Simulation summary

Compound; System; Method; Remark; Result
otherwise H-passivated Si(001)-(2×1) surface; band of the antisymmetric B-H stretch of BH2 bonded to two Si (one mode per cell) at the reacting site after the step B2H6(g) → BH3* + BH3(g) (at the two atoms of one dimer (bare Si and bare Si)), 2.4 nm² supercell; r²SCAN+rVV10; the product may have lower forms; "mean bond length ⟨r⟩ of the stretching bonds 1.198 Å; interatomic force constant along the bond axis, from the Cartesian Hessian 21.1 eV/Å²"
gas-phase reaction CrF3 → CrF2 + F; -; r²SCAN-D4//PBE0-D3(BJ); -; ΔH_diss(298 K) of the bond 470.1 kJ/mol